We ran r2SCAN+U on monoclinic Co2P5O16 (space group P2/c) and found that its C46 is 12.1 GPa.
When orthorhombic cesium selenide (space group Pnma) is calculated with r2SCAN+rVV10, the C44 is 6.0 GPa, the C55 is 7.0 GPa and the C66 is 8.2 GPa.
When monoclinic AgSe (space group C2/c) is calculated with r2SCAN, the C11 is 101 GPa, the C12 is 42.2 GPa, the C13 is 64.4 GPa, the C22 is 32.7 GPa, the C23 is 31.8 GPa and the C33 is 78.8 GPa.
When orthorhombic Ru3Ti2Ge (space group Cmmm) is calculated with r2SCAN, the C11 is 386 GPa, the C12 is 185 GPa, the C13 is 143 GPa, the C22 is 394 GPa, the C23 is 141 GPa and the C33 is 427 GPa.
When Sr2AgGe (space group P21/m) is calculated with r2SCAN, the C46 is 1.0 GPa.
We ran r2SCAN on RbH2PO2 (space group Pnma) and found that its C11 is 21.1 GPa, its C12 is 16.2 GPa, its C13 is 7.6 GPa, its C22 is 43.9 GPa, its C23 is 10.4 GPa and its C33 is 20.2 GPa.
We ran r2SCAN on orthorhombic ZnCaO2 (space group Pnma) and found that its C44 is 59.8 GPa, its C55 is 38.7 GPa and its C66 is 62.1 GPa.
When hexagonal SnZnCa (space group P63mc) is calculated with r2SCAN, the C11 is 116 GPa, the C12 is 36.4 GPa, the C13 is 26.9 GPa, the C33 is 71.8 GPa and the C44 is 50.5 GPa.
When hexagonal Al3PdIr2Y3 (space group P-62m) is calculated with r2SCAN, the C11 is 154 GPa, the C12 is 89.4 GPa, the C13 is 108 GPa, the C33 is 160 GPa and the C44 is 60.3 GPa.
We ran r2SCAN on Ho2CuGe4O12 (space group P-1) and found that its C24 is -19.6 GPa, its C25 is -9.4 GPa, its C26 is -3.2 GPa, its C34 is -26.1 GPa, its C35 is -11.1 GPa and its C36 is -39.5 GPa.
When rhombohedral Au2NiMg4 (space group R-3m) is calculated with r2SCAN, the C11 is 126 GPa, the C12 is 62.4 GPa, the C13 is 51.6 GPa, the C33 is 121 GPa, the C44 is 35.3 GPa and the C14 is -5.9 GPa.
When orthorhombic Co3Y2 (space group Immm) is calculated with r2SCAN, the C11 is 162 GPa, the C12 is 80.2 GPa, the C13 is 52.5 GPa, the C22 is 164 GPa, the C23 is 58.5 GPa and the C33 is 146 GPa.
We ran r2SCAN+U+rVV10 on monoclinic TiSe2O5 (space group C2/c) and found that its C44 is 50.9 GPa, its C55 is 39.4 GPa, its C66 is 14.0 GPa, its C15 is -2.3 GPa, its C25 is -12.2 GPa and its C35 is -69.6 GPa.
When Li4Pr3Ge4 (space group Immm) is calculated with r2SCAN, the C11 is 131 GPa, the C12 is 41.5 GPa, the C13 is 25.6 GPa, the C22 is 97.3 GPa, the C23 is 21.0 GPa and the C33 is 142 GPa.
When triclinic C6H9F6NdO9 (space group P-1) is calculated with r2SCAN+rVV10, the C11 is 38.4 GPa, the C12 is 11.5 GPa, the C13 is 19.4 GPa, the C22 is 38.3 GPa, the C23 is 15.6 GPa and the C33 is 33.1 GPa.
When TaO2 (space group P21/c) is calculated with r2SCAN, the C44 is 118 GPa, the C55 is 96.9 GPa, the C66 is 99.0 GPa, the C15 is 38.1 GPa, the C25 is 0.7 GPa and the C35 is 26.7 GPa.
We ran r2SCAN+rVV10 on triclinic C28H18Cl6 (space group P-1) and found that its C44 is 6.4 GPa, its C55 is 6.3 GPa, its C66 is 7.9 GPa, its C14 is 1.1 GPa, its C15 is 3.8 GPa and its C16 is 5.3 GPa.
When ZnIn4P4S (space group R3m) is calculated with r2SCAN+rVV10, the C11 is 121 GPa, the C12 is 48.7 GPa, the C13 is 40.7 GPa, the C33 is 130 GPa, the C44 is 28.4 GPa and the C14 is -10.9 GPa.
When tetragonal RhNi3Sc2Si4 (space group P-4m2) is calculated with r2SCAN, the C11 is 259 GPa, the C12 is 101 GPa, the C13 is 136 GPa, the C33 is 250 GPa, the C44 is 82.4 GPa and the C66 is 89.6 GPa.
When tetragonal RuNb2B2 (space group P4/mbm) is calculated with r2SCAN, the C11 is 529 GPa, the C12 is 131 GPa, the C13 is 211 GPa, the C33 is 391 GPa, the C44 is 199 GPa and the C66 is 182 GPa.
We ran r2SCAN on Ta6Nb2Au (space group C2/m) and found that its C11 is 297 GPa, its C12 is 162 GPa, its C13 is 146 GPa, its C22 is 278 GPa, its C23 is 153 GPa and its C33 is 284 GPa.
When triclinic CuZn2P2O8 (space group P-1) is calculated with r2SCAN, the C24 is 10.5 GPa, the C25 is 10.6 GPa, the C26 is -11.9 GPa, the C34 is 12.4 GPa, the C35 is 12.4 GPa and the C36 is -8.3 GPa.
We ran r2SCAN on monoclinic InAu6Ag2 (space group C2/m) and found that its C44 is 27.9 GPa, its C55 is 21.9 GPa, its C66 is 30.3 GPa, its C15 is 12.1 GPa, its C25 is -3.2 GPa and its C35 is -11.9 GPa.
When cubic sodium astatide (space group Fm-3m) is calculated with r2SCAN+rVV10, the C11 is 37.0 GPa, the C12 is 7.2 GPa and the C44 is 7.1 GPa.
We ran r2SCAN+rVV10 on monoclinic MoTaS4 (space group Cm) and found that its C46 is -13.1 GPa.
We ran r2SCAN+rVV10 on rhombohedral tellurium disulfide (space group R-3m) and found that its C11 is 100 GPa, its C12 is 27.3 GPa, its C13 is 13.5 GPa, its C33 is 31.0 GPa, its C44 is 7.3 GPa and its C14 is -1.7 GPa.
When orthorhombic Ir3Fe2Y2B4 (space group Fmmm) is calculated with r2SCAN, the C11 is 390 GPa, the C12 is 126 GPa, the C13 is 123 GPa, the C22 is 250 GPa, the C23 is 190 GPa and the C33 is 266 GPa.
When orthorhombic AuY2Se (space group Cmcm) is calculated with r2SCAN, the C11 is 126 GPa, the C12 is 32.1 GPa, the C13 is 85.4 GPa, the C22 is 173 GPa, the C23 is 53.8 GPa and the C33 is 121 GPa.
When C26H29HgNO3 (space group P1) is calculated with r2SCAN+rVV10, the C11 is 15.3 GPa, the C12 is 11.5 GPa, the C13 is 4.5 GPa, the C22 is 16.5 GPa, the C23 is 4.6 GPa and the C33 is 29.3 GPa.
We ran r2SCAN+rVV10 on monoclinic C16H17NO (space group P21) and found that its C44 is 5.5 GPa, its C55 is 8.7 GPa, its C66 is 5.0 GPa, its C15 is -0.2 GPa, its C25 is 0.0 GPa and its C35 is -2.2 GPa.
We ran r2SCAN+rVV10 on monoclinic Mo2Te3Se (space group Pm) and found that its C44 is 9.4 GPa, its C55 is 9.5 GPa, its C66 is 56.1 GPa, its C15 is 3.4 GPa, its C25 is -3.5 GPa and its C35 is -0.4 GPa.
When Al4GeS7 (space group Pmn21) is calculated with r2SCAN, the C11 is 52.8 GPa, the C12 is 19.1 GPa, the C13 is 7.3 GPa, the C22 is 56.8 GPa, the C23 is 8.0 GPa and the C33 is 55.6 GPa.